Calculations on one N2 molecule in low-density non-crystalline SiO2 (bottleneck of one cell, ring = 8 Si + 8 O, d(bottleneck center–nearest atom) = 2.76 Å in the unperturbed host, guest–host d_min = 2.84 Å for N···O) with r2SCAN+rVV10 (remark: not checked against measurements; the glass is a bond-switching model; one of the path's saddles is unconfirmed, so the barrier may be too low; the top is approximate, as no saddle converged) yield an overall permeation barrier along the optimal minimum-energy path (MEP) through the glass, referenced to the isolated gas species of -0.10 eV, a diffusion activation energy ED (maximum along the most favourable pathway through the glass, measured from the most stable site) of 0.19 eV and a ZPE correction to the permeation barrier of 0.03 eV.